DFT results

Within DFT-r2SCAN, Sc2InB2 in Cmmm, #65 is found to have a Sc 3d partial density of states at the Fermi level per eV per Sc atom of 0.61, an In 5s partial density of states at the Fermi level per eV per In atom of 0.019, an In 5p partial density of states at the Fermi level per eV per In atom of 0.19 and a B 2p partial density of states at the Fermi level per eV per B atom of 0.14.